DFT results

Formula & Space group & Theory & Result \\
\hline
NaHg$_2$OsO$_4$ & I$\bar{4}$m2 & r²SCAN+rVV10 & magnitude of C$_Q$(Os) 437 MHz; max. NQR freq. (Os) 219 MHz \\
LiAuI$_4$ & P2$_1$/c & r²SCAN+rVV10 & magnitude of C$_Q$(Au) 62.6 MHz; max. NQR freq. (Au) 33.9 MHz \\
Ba$_2$Mg$_6$RhZn & R$\bar{3}$m & DFT-r2SCAN & magnitude of C$_Q$(Zn) 2.87 MHz; max. NQR freq. (Zn) 0.861 MHz \\
Ca2AuBi & P4/mmm & r²SCAN+rVV10 & magnitude of C$_Q$(Au) 163 MHz; max. NQR freq. (Au) 81.3 MHz \\
SrAu$_2$Ga & R$\bar{3}$m & DFT-r2SCAN & magnitude of C$_Q$(Au) 299 MHz; max. NQR freq. (Au) 150 MHz \\
Cu$_2$HgSiSe$_3$S & Cm & DFT-r2SCAN & magnitude of C$_Q$(Hg) 140 MHz; max. NQR freq. (Hg) 72.4 MHz \\
TaRuRhIr & Pmmm & DFT-r2SCAN & magnitude of C$_Q$(Ir) 52.4 MHz; max. NQR freq. (Ir) 27.0 MHz \\
CeCu2Zn3 & #191 & DFT-r2SCAN & magnitude of C$_Q$(Zn) 9.87 MHz; max. NQR freq. (Zn) 2.91 MHz \\
CoIrTe4 & #10 & r²SCAN+rVV10 & magnitude of C$_Q$(Ir) 84.3 MHz; max. NQR freq. (Ir) 42.2 MHz \\
CoIrBi$_6$ & C2/m & r²SCAN+rVV10 & magnitude of C$_Q$(Ir) 48.9 MHz; max. NQR freq. (Ir) 24.8 MHz \\
Mg$_2$IrAl$_3$ & P6$_3$/mmc & DFT-r2SCAN & magnitude of C$_Q$(Ir) 379 MHz; max. NQR freq. (Ir) 189 MHz \\
Na$_3$Ca$_2$OsO$_6$ & C2/m & DFT-r2SCAN & magnitude of C$_Q$(Os) 79.3 MHz; max. NQR freq. (Os) 39.7 MHz \\
Sc$_4$RuIr$_2$Sn & R$\bar{3}$m & DFT-r2SCAN & magnitude of C$_Q$(Ir) 35.6 MHz; max. NQR freq. (Ir) 17.8 MHz \\
La8Ni2Ir & C2/m & DFT-r2SCAN & magnitude of C$_Q$(Ir) 450 MHz; max. NQR freq. (Ir) 228 MHz \\
ZrIrSi2 & Cmcm & DFT-r2SCAN & magnitude of C$_Q$(Ir) 331 MHz; max. NQR freq. (Ir) 180 MHz \\
HgAu$_2$Se$_2$ & C2/m & r²SCAN+rVV10 & magnitude of C$_Q$(Au) 643 MHz; max. NQR freq. (Au) 322 MHz \\
FeRhIrPt & Pmmm & DFT-r2SCAN & magnitude of C$_Q$(Ir) 115 MHz; max. NQR freq. (Ir) 60.8 MHz; platinum electric field gradient (V$_{zz}$) -6.10 ×10²¹ V/m²; EFG asymmetry (Pt) 0.64 \\
LaIrAs$_2$ & R$\bar{3}$m & DFT-r2SCAN & magnitude of C$_Q$(Ir) 90.0 MHz; max. NQR freq. (Ir) 45.0 MHz \\
Sr$_3$PdIn & C2/m & DFT-r2SCAN & magnitude of C$_Q$(In) 213 MHz; max. NQR freq. (In) 34.8 MHz \\
SrHg$_2$ & P6/mmm & DFT-r2SCAN & magnitude of C$_Q$(Hg) 345 MHz; max. NQR freq. (Hg) 173 MHz \\
BaAu$_2$Sn$_2$ & I4/mmm & DFT-r2SCAN & magnitude of C$_Q$(Au) 64.5 MHz; max. NQR freq. (Au) 32.3 MHz \\
LaAu$_2$Ga$_2$Sn & P$\bar{3}$m1 & DFT-r2SCAN & magnitude of C$_Q$(Au) 175 MHz; max. NQR freq. (Au) 87.6 MHz \\
Hf$_4$CoAuP$_2$ & Pm & DFT-r2SCAN & magnitude of C$_Q$(Au) 373 MHz; max. NQR freq. (Au) 212 MHz \\
Ag$_2$PbAuBr$_8$ & P2/m & r²SCAN+rVV10 & magnitude of C$_Q$(Au) 206 MHz; max. NQR freq. (Au) 105 MHz \\
Mn$_2$AuBr$_8$ & C2/m & r²SCAN+U+rVV10 & magnitude of C$_Q$(Au) 53.3 MHz; max. NQR freq. (Au) 26.7 MHz \\
Rb$_2$HgBr$_3$Cl & Immm & r²SCAN+rVV10 & magnitude of C$_Q$(Hg) 69.6 MHz; max. NQR freq. (Hg) 35.0 MHz \\
TiPd6Au2 & Fmmm & DFT-r2SCAN & magnitude of C$_Q$(Au) 123 MHz; max. NQR freq. (Au) 61.3 MHz \\
CsAuH4 & C2/c & DFT-r2SCAN & magnitude of C$_Q$(Au) 1295 MHz; max. NQR freq. (Au) 648 MHz \\
Rb$_2$OsO$_2$Cl$_4$ & I4/mmm & r²SCAN+rVV10 & magnitude of C$_Q$(Os) 1416 MHz; max. NQR freq. (Os) 708 MHz \\
SrHgCd$_2$F$_8$ & Pmmm & DFT-r2SCAN & magnitude of C$_Q$(Hg) 31.3 MHz; max. NQR freq. (Hg) 17.2 MHz \\
Ca$_2$IrPd$_3$Ge$_4$ & P$\bar{4}$m2 & DFT-r2SCAN & magnitude of C$_Q$(Ir) 11.3 MHz; max. NQR freq. (Ir) 5.66 MHz \\
TiMn$_3$Ir$_2$Al$_2$ & P$\bar{4}$m2 & DFT-r2SCAN & magnitude of C$_Q$(Ir) 154 MHz; max. NQR freq. (Ir) 77.0 MHz \\